First-principles data

monoclinic LuScGe2O7 (space group C2); r2SCAN+rVV10; mean electron effective mass 0.45 m_e
MgCd3SeTe3 (space group R3m); GAM; mean electron effective mass 0.08 m_e